Compound, Space group, Method, Result
Ba₂CaHg, "P4/mmm, no. 123", r²SCAN, volume per atom 45.2 Å3/atom
MnRhAs, P4/nmm, r²SCAN, density 8.37 g cm⁻³; cohesion energy 4.31 eV per atom; density of states at the Fermi level 0.457 per eV per atom
BaPb4S5, I4/m, G0W0 with spin-orbit coupling, calculated energy band gap 1.52 eV
CsWAsO6, P3, r²SCAN, ΔEf -1.89 eV per atom
Na₆SnSb, "P6̄m2, no. 187", "r2SCAN, from the Fermi surface", direction-averaged plasma frequency 2.19 eV
ThCr2Si2-type BaRh₂As₂, -, PBEsol, density 7.93 g cm⁻³; density of states at the Fermi level 0.63 per eV per atom
Li₂CaIn, "Fm3̄m, no. 225", r²SCAN, ΔEf -0.35 eV per atom
Mo2PoO8, P3m1, HSE06, calculated energy band gap 4.36 eV
K2Na3Au5H15, Fmmm, r²SCAN, calculated Kane energy at the minimum direct band gap 5.82 eV
Y₃GaGe₂, "Cmcm, no. 63", PBE, transport spin polarization (negative if minority spins dominate) 0.0 %; largest plasma frequency divided by the smallest 2.58
dolomite calcium magnesium carbonate, -, DD-r2SCANH, "DD-r²SCANH direct–fundamental gap difference Eg,dir − Eg 0.53 eV"
MgPb₂As₂, "P3̄m1, no. 164", HSE06, calculated energy band gap 0.00 eV
Lu₆PtCl₁₀, "P1̄, no. 2", "an independent-particle absorption spectrum (r2SCAN+rVV10, shifted to HSE06's gap)", 589 nm birefringence 0.637; refractive index at a wavelength of 589 nm 2.88; calculated optical absorption edge minus bandgap 0.20 eV
ScNbGaC, "P6₃mc, no. 186", r²SCAN, density 5.91 g cm⁻³; E_hull (compound itself excluded from the hull) 32 meV per atom; cohesion energy 5.91 eV per atom; density of states at the Fermi level 0.27 per eV per atom
K₂LaO(AsO₄), "Ima2, no. 46", r²SCAN, ΔEf -2.32 eV per atom
Mo₅Re₂Os, "Pmm2, no. 25", r²SCAN, density 14.12 g cm⁻³; E_hull (compound itself excluded from the hull) 43 meV per atom; cohesion energy 6.41 eV per atom; density of states at the Fermi level 0.86 per eV per atom
Rb2PdC2, Pbcn, r2SCAN+rVV10, ΔEf -0.01 eV per atom
ZnBe₄Se₅, "Imm2, no. 44", r²SCAN, net spin moment 0.00 Bohr magnetons per atom
A15 Ta₃Sn, -, r²SCAN, density 14.82 g cm⁻³; E_hull (compound itself excluded from the hull) -16 meV per atom; cohesion energy 6.87 eV per atom; density of states at the Fermi level 1.21 per eV per atom
Y3Mg3N5, R3m, r²SCAN, ΔEf -1.44 eV per atom
LiNi₂Si, "Fm3̄m, no. 225", "r2SCAN, from the Fermi surface", direction-averaged plasma frequency 6.96 eV
YAgPo₂, "P3m1, no. 156", r2SCAN with spin-orbit coupling, "proportion of conduction band edge spin polarization along one axis, r2SCAN meta-GGA 50 %; CBM spin splitting (r2SCAN) 59 meV; valence-band-edge spin splitting calculated with r²SCAN 1 meV; linear-in-k spin-splitting parameter of the conduction band edge from r²SCAN 1.90 eV Å; r2SCAN k-linear spin-splitting coefficient at the VBM 0.06 eV Å"
LiVRhGa, "F4̄3m, no. 216", "HSE06, on the structure from r2SCAN+rVV10, of the electrons alone", n_HSE06 5.256; HSE06 birefringence 0.000
RbTlTe2O6, R3m, r2SCAN+rVV10, ΔEf -1.14 eV per atom